Computed values

amorphous SiO2 surface with an OH density of 4.1 nm⁻², reaction O-H* + Hf(OiPr)4 → O-Hf(OiPr)3* + iPrOH (Hf(OiPr)4 = tetraisopropoxohafnium) at a full inhibitor layer of (dimethylamino)trimethylsilane (bound by SiMe3(NMe2) + H* → SiC3H9* + C2H7N; 2.8 per nm²), simulation cell cross-section 1.45 nm² | r2SCAN+rVV10 (remark: not checked against measurements; one patch of a glass that a learned potential made; the slab has a lower form) | saddle-point energy relative to the isolated reactants 0.34 eV | barrier height measured from the adsorbed state 1.17 eV | inhibitor-induced shift in transition-state energy (inhibited minus uninhibited surface, each at its best site) 1.66 eV | ΔE, separated reactants → adsorbed products 0.18 eV | reaction energy from the separated reactants to the separated products 0.36 eV
amorphous HfO2 surface with an OH density of 6.7 nm⁻², reaction O-H* + HfI4 → O-HfI3* + HI at a full inhibitor layer of bis(dimethylamino)dimethylsilane (bound by SiMe2(NMe2)2 + H* → SiC4H12N* + C2H7N; 1.7 per nm²), simulation cell cross-section 1.19 nm² | ωB97M-V//r2SCAN+rVV10 (remark: not checked against measurements; an unconfirmed saddle; one patch of a glass that a learned potential made; other bonds change too) | saddle-point energy relative to the isolated reactants -1.44 eV | inhibitor-induced shift in transition-state energy (inhibited minus uninhibited surface, each at its best site) 0.81 eV
amorphous Si3N4 with 4.3 NH2 and 4.3 NH per nm², reaction N-H* + HfCl4 → N-HfCl3* + HCl at a full inhibitor layer of butyltrihydroxysilane (bound by Si(nBu)(OH)3 + NH2* → SiC4H11O3* + NH3; 3.4 per nm²), less one molecule per cell,, 1.16 nm² cell | rev-vdW-DF2//r2SCAN+rVV10 (remark: not checked against measurements; an unconfirmed saddle; its edge-sharing tetrahedra may be unusually reactive; one patch of a glass that a learned potential made; the reference layer relaxed to a lower form; the slab has a lower form) | saddle-point energy relative to the isolated reactants 0.23 eV | barrier height measured from the adsorbed state 1.71 eV | inhibitor-induced shift in transition-state energy (inhibited minus uninhibited surface, each at its best site) 1.30 eV
clean tungsten (110) surface, reaction Hf(OiPr)4 → Hf(OiPr)3* + OiPr* (Hf(OiPr)4 = tetraisopropoxohafnium) at a full inhibitor layer of acetylacetone (enol) (bound by Hacac → C5H7O2* + ½ H2; 2.7 per nm²), simulation cell cross-section 1.48 nm² | r2SCAN+rVV10 (remark: not checked against measurements; an unconfirmed saddle) | saddle-point energy relative to the isolated reactants 1.96 eV | barrier height measured from the adsorbed state 2.88 eV | inhibitor-induced shift in transition-state energy (inhibited minus uninhibited surface, each at its best site) 5.44 eV